compound	symmetry	functional	result
TlInUCl6	#163	r2SCAN+U	electron effective mass for density of states calculations 13 m0; conduction-band effective DOS at 300 K 1.1e+21 per cm³; separation between the lowest conduction band and the next one of the same spin 0.00 eV; energy separation to the opposite-spin conduction band minimum 0.92 eV; valence-band hole effective mass 1.5 m0; density-of-states mass md* for holes 0.95 m0
GdSF	#129	DFT-r2SCAN	electron effective mass for density of states calculations 0.51 m0; conduction-band effective DOS at 300 K 9.1e+18 per cm³; separation between the lowest conduction band and the next one of the same spin 0.85 eV; valence-band hole effective mass 0.74 m0; density-of-states mass md* for holes 1.9 m0; NV (300 K) 6.7e+19 per cm³
Ca2NiF6	#136	r2SCAN+U	electron effective mass for density of states calculations 20 m0; conduction-band effective DOS at 300 K 2.2e+21 per cm³; separation between the lowest conduction band and the next one of the same spin 0.00 eV; energy separation to the opposite-spin conduction band minimum 0.63 eV; valence-band hole effective mass 34 m0; density-of-states mass md* for holes 17 m0
C16H22N8NiO10	P-1	r2SCAN+rVV10	electron effective mass for density of states calculations 7.7 m0; conduction-band effective DOS at 300 K 5.4e+20 per cm³; separation between the lowest conduction band and the next one of the same spin 0.07 eV; energy separation to the opposite-spin conduction band minimum 0.00 eV; density-of-states mass md* for holes 13 m0; NV (300 K) 1.1e+21 per cm³